Simulation summary

| Formula | Case | Method | Remark | Vertical emission energy if radiative (hole capture at charge 0) [eV] | Vertical photoionization energy (hole release from charge +1) [eV] |
|---|---|---|---|---|---|
| baddeleyite-type hafnium oxide | Bi on the Hf site, net spin 0 μB at charge +1 and 1 μB at charge 0 | DD-r2SCAN | one charge is never the lowest (negative U); the host also self-traps holes; such values missed their lab check | 1.46 | 3.78 |